DFT results

wolframite InTaO4 (P2/c), Lu substituting for Ta, 1 in 4; vdW-DF2 (remark: doubtful: it includes the strain energy of another functional's geometry); substitutional energy 3.44 eV
trigonal WNiP (P31m), As(P) defect (3-fold site), 1 of 9 replaced; TM (remark: doubtful: it includes the strain energy of another functional's geometry); substitutional energy 1.25 eV
V2MoFe (P4/mmm), Cu substituting for Fe, 1 in 8; PET-OMat-S (machine-learned potential); substitutional energy 0.76 eV
hexagonal Bi₂Si₃O₉ (P6₃/m), Co(Bi) defect, 1 of 4 replaced; SCAN+rVV10 (remark: doubtful: it includes the strain energy of another functional's geometry); substitutional energy 2.11 eV